Calculated properties

Ti substituting for Sc at the coincidence interface of Al3Sc(111) with Ti-terminated TiN(111), substituting for Sc 3.6 Å from the interface plane, one solute atom per 0.87 nm², matched at 1:4 surface cells, rotated by 0°, TiN strained by -3.4% and -3.4%; DFT (r2SCAN) (remark: not checked against measurements; an idealized interface, with no sites tried inside the TiN); segregation energy from a substitutional site in bulk Al3Sc (negative if bound): 0.04 eV
interfacial S replacing Al in the CSL-matched Al₃Sc(111)/AlN(000-1) interface with N-terminated wurtzite AlN, area per solute 1.16 nm², supercell with 4:13 surface cells, rotation angle 13.9°, in-plane strains in AlN of 3.2% and 3.2%; DFT (r2SCAN) (remark: not checked against measurements; an idealized interface, with no sites tried inside the AlN; the solute relaxes over 1 Å off that site); segregation energy from a substitutional site in bulk Al3Sc (negative if bound) (most stable site): -2.12 eV
Cu_Al at the CSL interface between Al₃Sc(111) and 3C-SiC(111) with Si termination of the 3C-SiC, substituting on the most open Al site, one solute atom per 1.16 nm², matched at 4:13 surface cells, rotated by 13.9°, SiC strained by 4.1% and 4.1%; DFT (r2SCAN) (remark: not checked against measurements; an idealized interface, with no sites tried inside the SiC); segregation energy from a substitutional site in bulk Al3Sc (negative if bound): -0.02 eV
Ti substituting for Sc at the coincidence interface of Al3Sc(111) with O-terminated α-quartz SiO2(0001), substituting on the most open Sc site, one solute atom per 0.87 nm², matched at 3:4 surface cells, rotated by 30°, SiO2 strained by 1.7% and 1.7%; DFT (r2SCAN) (remark: not checked against measurements; an idealized interface, with no sites tried inside the SiO2; the partner has distorted; a lower structure may exist); segregation energy from a substitutional site in bulk Al3Sc (negative if bound): 0.03 eV
Mo substituting for Al at the Al₃Sc(111)/N-terminated WC-type TaN(0001) coincidence interface, substitution at the most compressed Al site, coverage one solute per 0.87 nm², 1 and 4 surface cells matched, relative rotation 0°, TaN strained -1.6% and -1.6%; DFT (r2SCAN) (remark: not checked against measurements; an idealized interface, with no sites tried inside the TaN; the solute has traded sites with a host atom; the solute relaxes over 1 Å off that site); segregation energy from a substitutional site in bulk Al3Sc (negative if bound): -0.76 eV